First-principles data

[HSE06] baddeleyite (zirconia), defect pair of interstitial F and a F substitutional on O, charge +1, spin 1/2, on the O site with 3 Zr at a mean 2.09 Å, about C1 symmetry, nucleus: Zr with 7 O at 2.06 to 2.27 Å, 2.16 Å from the atom with the most spin (remark: the isotropic part lacks core polarization): ⁹¹Zr dipolar hyperfine term T (A∥ = a_iso + 2T) = -0.54 MHz
[DD-PBE0 on HSE06 geometries] HfZrO₄ (HZO) (space group Pc), defect pair of a Ta substitutional on Hf and an Al substitutional on Zr, polar orthorhombic phase, Hf and Zr in alternate (001) planes, charge -1, spin 1/2, about C1 symmetry, nucleus: Zr with 7 O at 2.05 to 2.31 Å, 3.43 Å from the atom with the most spin (remark: hardly checked against measurements for such a metal; the isotropic part lacks core polarization): ⁹¹Zr dipolar hyperfine term T (A∥ = a_iso + 2T) = 0.31 MHz